HgSnPb2Te4 (No. 65) / PET-MAD-S 1.6 (machine-learned potential) / shear modulus (Hill average): 15.74 GPa / Young's modulus (Hill average): 41.63 GPa / Poisson's ratio (Hill average): 0.322 / longitudinal speed of sound in a polycrystal: 2.770 km/s / transverse speed of sound in a polycrystal: 1.418 km/s / elastic Debye temperature: 147.5 K
SrB2S4 (I4/m) / PET-MAD-S 1.6 (machine-learned potential) / shear modulus (Hill average): 14.44 GPa / Young's modulus (Hill average): 38.02 GPa / energy relative to the R-3 structure: 16.82 meV/atom / Poisson's ratio (Hill average): 0.316